PET-OMAD-S (machine-learned potential) gives an ultrathin sheet of boron nitride (remark: without LO-TO splitting) a highest Γ-point phonon frequency of 1338 cm⁻¹.
GLLB-SC gives Mg2ZnO3 in P-3m1, No. 164 (ε = +1.6% along [1-100], all other strain components zero) an orientationally averaged effective hole mass (harmonic average) of 1.328 m_e.
DFT-LDA predicts that tetragonal perovskite strontium zirconium trioxide has a computed E_gap of 3.65 eV.
In experiments on KBr (Fm-3m), the electron mass is 0.7 m_e (polaron mass, cyclotron resonance). PBE+D3(BJ) predicts that NaCl-type potassium bromide has an electron band mass of 0.38 m_e.